Calculated properties

Within PBEsol, Al2PSb in P-4m2 (remark: doubtful: it includes the strain energy of another functional's geometry) is found to have an enthalpy of formation of -0.28 eV atom⁻¹.
Within TPSS, CaGeSi in R3m, no. 160 (remark: doubtful: it includes the strain energy of another functional's geometry) is found to have an enthalpy of formation of -0.46 eV atom⁻¹.
Within PET-OMat-S (machine-learned potential), ZrNb2MoN4 in Cm is found to have an enthalpy of formation of -0.92 eV atom⁻¹.
GdMnInO₄ in I4mm, no. 107 was studied in PBEsol, where its enthalpy of formation equals -2.09 eV atom⁻¹.